{"formula": "hydroxylated wz-ZnO(0001) (5.6 μ-OH nm⁻²)", "case": "Zn atom (in C2H5Zn; bonded to C, and to 2 O of the surface) of reacted ZnEt2 (split into C2H5Zn (on O) and C2H5 (on Zn)), coverage 0.92 per nm²", "xc": "r2SCAN ΔSCF on r2SCAN+rVV10 geometries", "remark": "not checked against measurements; the slab has an unscreened polarization field; other products may be lower", "core-level Zn 2p3/2 binding-energy shift (relative to Zn bonded to 2 C in gaseous ZnEt2) [eV]": -3.61, "initial-state part of the Zn 2p3/2 shift (relative to Zn bonded to 2 C in gaseous ZnEt2) [eV]": -2.69, "final-state (screening) part of the Zn 2p3/2 shift (relative to Zn bonded to 2 C in gaseous ZnEt2) [eV]": -0.92}